First-principles data

compound	theory	breaking C-O bond distance at the TS [angstrom]	transition-state imaginary-mode wavenumber with immobile slab atoms, sign dropped [1/cm]	net QTAIM charge on the adsorbate in the transition state [e]	ZPE correction to the forward barrier [eV]
dissociation of adsorbed CO2 into adsorbed CO and O on Ir(211)	rev-vdW-DF2	1.68	374	-0.72	-0.03